First-principles data

α-Al2O3(0001) slab with a fluorinated surface holding 15.3 F per nm², reaction Al* + 3 F* + TMEDA(g) → Al vacancy + AlF3(TMEDA)(g) (TMEDA = tetramethylethylenediamine) at a top Al atom (originally bonded to 3 O and 3 F), 1.37 nm² surface cell by r2SCAN+rVV10 (remark: not checked against measurements) → overall reaction energy per atom removed 2.55 eV
surface-fluorinated wurtzite ZnO(10-10), θ(F) = 11.9 nm⁻², reaction Zn* + 2 F* + HBr(g) → Zn vacancy + ZnFBr(g) + HF(g) at a top Zn atom (originally bonded to 4 F and 1 O), 1.34 nm² surface cell by ωB97M-V//r2SCAN+rVV10 (remark: r2SCAN+rVV10 missed its lab check on which materials etch; the surface is metastable, as it has a lower form) → overall reaction energy per atom removed 1.81 eV
ZrF4 (bulk) in C2/c, etch reaction ZrF4(s) + HI(g) → ZrF3I(g) + HF(g) by HSE06-D3(BJ)//r2SCAN+rVV10 (remark: only r2SCAN+rVV10 has a lab check's verdict) → overall reaction energy per atom removed 2.52 eV
fluorinated monoclinic HfO2(-111), with 18.3 F per nm², reaction Hf* + 4 F* + 2 Hdmae(g) → Hf vacancy + HfF2(dmae)2(g) + 2 HF(g) (dmae = 2-dimethylaminoethoxide) at a top Hf atom (originally bonded to already come out onto the surface, 6.3 Å from its site, and has 6 F), in a rebuilt form of the surface, 1.31 nm² cell by rev-vdW-DF2//r2SCAN+rVV10 (remark: r2SCAN+rVV10 missed its lab check on which materials etch; the last uptake includes an O atom's return to its site; the surface has many rebuilt forms, and lower ones may exist; the surface is metastable, as it has a lower form) → overall reaction energy per atom removed 2.04 eV
HfF4(100) with one added HfF4 unit, reaction Hf* + 4 F* + HCl(g) → HfF3Cl(g) + HF(g) at the added Hf atom (originally bonded to 6 F), 1.52 nm² cell by HSE06-D3(BJ)//r2SCAN+rVV10 (remark: r2SCAN+rVV10 missed its lab check on which materials etch) → overall reaction energy per atom removed 1.81 eV
fluorinated β-Ga2O3(010) with 11.6×10¹⁴ F/cm², reaction Ga* + 3 F* + H(Me2amd)(g) → Ga vacancy + GaF2(Me2amd)(g) + HF(g) (Me2amd = N,N'-dimethylacetamidinate) at a top Ga atom (originally bonded to 3 F and 2 O), 1.37 nm² surface cell by ωB97M-V//r2SCAN+rVV10 (remark: r2SCAN+rVV10 missed its lab check on which materials etch; the surface is metastable, as it has a lower form) → overall reaction energy per atom removed 4.18 eV
five-coordinate site of α-AlF3(01-12), reaction Al* + 3 F* + 2 CH3CN(g) → Al vacancy + AlF3(CH3CN)2(g) at a top Al atom (originally bonded to 5 F), 1.92 nm² surface cell by r2SCAN+rVV10 (remark: not checked against measurements) → overall reaction energy per atom removed 3.73 eV
β-ZrF4(100) with one added ZrF4 unit, reaction Zr* + 4 F* + 3 Hhfac(g) → ZrF(hfac)3(g) + 3 HF(g) at the added Zr atom (originally bonded to 6 F), 1.54 nm² surface cell by HSE06-D3(BJ)//r2SCAN+rVV10 (remark: r2SCAN+rVV10 missed its lab check on which materials etch) → overall reaction energy per atom removed 1.26 eV
NiCl2 (bulk) in R-3m, etch reaction NiCl2(s) + H2O(g) → NiCl(OH)(g) + HCl(g) by r2SCAN+rVV10 → overall reaction energy per atom removed 3.42 eV
F-covered monoclinic ZrO2(-111), 18.0 F atoms/nm², reaction Zr* + 4 F* + 4 H2(g) → Zr vacancy + ZrH4(g) + 4 HF(g) at a top Zr atom (originally bonded to already come out onto the surface, 6.4 Å from its site, and has 6 F), rebuilt surface geometry, in-plane cell area 1.33 nm² by HSE06-D3(BJ)//r2SCAN+rVV10 (remark: r2SCAN+rVV10 missed its lab check on which materials etch; the surface has many rebuilt forms, and lower ones may exist; the surface is metastable, as it has a lower form) → overall reaction energy per atom removed 11.40 eV
InF3(01-12), reaction In* + 3 F* + 3 Hhfac(g) → In vacancy + In(hfac)3(g) + 3 HF(g) at a top In atom (originally bonded to 6 F), 1.17 nm² cell by r2SCAN+rVV10 (remark: this method missed its lab check on which materials etch) → overall reaction energy per atom removed 3.03 eV
ZnF2 (bulk) in P42/mnm, etch reaction ZnF2(s) + 2 Hhfac(g) → Zn(hfac)2(g) + 2 HF(g) by r2SCAN+rVV10 (remark: a structure isn't fully relaxed) → overall reaction energy per atom removed 1.52 eV
LaF3(0001), reaction La* + 3 F* + 3 SiCl4(g) → La vacancy + LaCl3(g) + 3 SiFCl3(g) at a top La atom (originally bonded to 9 F), 1.33 nm² cell by HSE06-D3(BJ)//r2SCAN+rVV10 (remark: r2SCAN+rVV10 missed its lab check on which materials etch) → overall reaction energy per atom removed 4.52 eV